DFT results

Task: estimate the HSE06 result for orthorhombic Zr2AlSiGe (space group Imm2).
Answer: lowest optical phonon at the zone centre (negative if imaginary) 107.8 cm⁻¹

Q: What does r2SCAN+D3(BJ) give for SrLaSi2 (space group Cmcm)?
A: The volume is 26.5 Å³/atom.

Q: What does HSE06 give for trigonal ordered PbGe0.75Sn0.25 (space group P3m1)?
A: The formation energy is 0.29 eV/atom.

Task: estimate the HSE06+BSE result for monoclinic lithium yttrium chloride (LiYCl4) (space group C2/m) (+2% [010] uniaxial strain, lateral dimensions fixed).
Answer: binding energy of the lowest direct exciton 1.270 eV, energy of the lowest bright exciton 4.692 eV and refractive index at 589 nm with excitons 1.872

Task: estimate the HSE06 result for tetragonal cobalt niobium silicide (Co2NbSi2) (space group I4/mmm).
Answer: elastic constant C33 413.9 GPa, elastic constant C44 118.4 GPa, Poisson's ratio (Hill average) 0.262, longitudinal speed of sound in a polycrystal 7.550 km/s, transverse speed of sound in a polycrystal 4.290 km/s and elastic Debye temperature 613.7 K

Task: estimate the vdW-DF result for orthorhombic CdMg2STe2 (space group C222) (remark: without LO-TO splitting).
Answer: highest zone-center phonon 300 cm-1

Q: What does TM give for alpha-titanium (+1% [11-20] uniaxial strain, lateral dimensions fixed)?
A: The density of states within about 0.2 eV of the Fermi level is 1.044 states/eV per atom, the mean Fermi velocity is 2.849 10⁵ m/s, the energy relative to the unstrained cell is 0.349 meV/atom and the uniaxial stress, positive in tension is 1.939 GPa.

Q: What does MACE-MPA-0 (machine-learned potential) give for Sn5STe4 (space group R-3m)?
A: The formation energy is -0.32 eV/atom.

Task: estimate the HSE06 result for trigonal yttrium nitride (Y2N) (space group P-3m1).
Answer: volume 21.1 Å³/atom

Task: estimate the LDA result for WV2C3 (space group Amm2) (remark: doubtful: it includes the strain energy of another functional's geometry).
Answer: formation energy -0.14 eV/atom

Q: What does PET-OMat-S (machine-learned potential) give for cubic intermetallic HfAuIn (space group F-43m) (under biaxial strain of +1% in the (001) plane)?
A: The energy relative to the unstrained cell is 2.206 meV/atom and the mean in-plane stress, positive in tension is 1.561 GPa.

Task: estimate the PBEsol result for orthorhombic calcium bismuth nitride (CaBiN) (space group Pmmn).
Answer: formation energy -0.54 eV/atom